compound; symmetry; system; method; result
Sc6S5; C2/m, #12; (131) facet, outermost layer Sc6S5, subsurface Sc6S5; r2SCAN meta-GGA; out-of-plane displacement of outer sulfur atoms (positive away from the slab centre) 0.19 Å
BaCo2(AsO4)2; R-3, #148; (0001) facet, outermost layer half a plane of Ba, subsurface O; r2SCAN+U; out-of-plane displacement of outer barium atoms (positive away from the slab centre) -0.46 Å